| compound | space group | case | theory | remark | result |
|---|---|---|---|---|---|
| Bi2Sr3S4Te2 | R-3m | Va(S)[0] defect (next to 6 Sr), vs. pure elements, 33 atoms/cell | MACE-MPA-0+D3(BJ) (machine-learned potential) | - | formation energy E_f 4.81 eV |
| PdFr2H6 | Fm-3m | - | r2SCAN meta-GGA | - | ΔE_f -0.26 eV per atom |
| Ni3PdPt2Fe2 | P4mm | Ni(Fe)[0] defect (next to 4 Ni, 4 Pd and 4 Pt), vs. pure elements, 32 atoms/cell | r2SCAN meta-GGA | - | formation energy E_f 0.59 eV |
| (10-10)-oriented Co5Fe surface | P-62m | 11.1 Å slab | HSE06 hybrid DFT | doubtful: the cells may be in different spin or electronic states, so their differences needn't come from the stated change | net spin moment 2.08 μB per atom |